{"compound": "Si2Ge3C3", "space_group": "Cm, No. 8", "method": "rev-vdW-DF2", "energy of mixing from Si5C3 and Ge5C3 in the I-42m structure [meV/atom]": 49.86}